Computed values

| crystal | space group | theory | result |
|---|---|---|---|
| ScBe3As3 | R-3, no. 148 | r²SCAN shifted to the HSE06 gap | refractive index for 589 nm light polarised normal to the c axis 4.35; nc(589 nm) 4.85 |
| CsBiBe2Cl8 | R-3 | r²SCAN+rVV10 shifted to the HSE06 gap | refractive index for 589 nm light polarised normal to the c axis 1.91; nc(589 nm) 1.93 |
| Sr3Ge2As4 | C2/c, no. 15 | r²SCAN+rVV10 shifted to the HSE06 gap | refractive index along the b axis at 589 nm 3.69; RI at 589 nm (60° from the c axis) 3.83; refractive index at 589 nm in a direction 28° from the a axis 3.93 |
| SrBiCuOSe2 | P21/m | r²SCAN shifted to the HSE06 gap | RI at 589 nm (42° from the c axis) 2.59; refractive index along the b axis at 589 nm 3.71; refractive index at 589 nm in a direction 18° from the a axis 3.94 |